Simulation summary

Crystal & Space group & Theory & Remark & DOS within ~0.4 eV of EF [states/eV per atom] \\
\hline
cubic ZrTaCo4 & F-43m & HSE06 & doubtful: the average over energy may be far from the value at the Fermi level itself, and can even change the other way & 0.661 \\